Calculated properties

Compound	Theory	Remark	Result
In₀.₁₂₅Al₀.₆₈₇₅Ga₀.₁₈₇₅N/AlₓGa₁₋ₓN (x = 0.8125), strained to GaN (0001)	HSE06 with spin–orbit coupling	the electron barrier from the first layer into the second missed its lab check	calculated band gap of the first layer 3.979 eV
InAs₁₋ₓSbₓ (x = 0.3125)/In₀.₃₇₅Ga₀.₆₂₅As₀.₀₆₂₅Sb₀.₉₃₇₅, strained to InAs₀.₆₈₇₅Sb₀.₃₁₂₅ (001)	HSE06 with spin–orbit coupling	-	calculated band gap of the first layer 0.073 eV; calculated band gap of the second layer 0.273 eV
InₓAl₁₋ₓN (x = 0.1875)/In₀.₀₆₂₅Al₀.₆₈₇₅Ga₀.₂₅N, strained to GaN (10−10)	HSE06 with spin–orbit coupling	the electron barrier from the first layer into the second missed its lab check	calculated band gap of the first layer 3.803 eV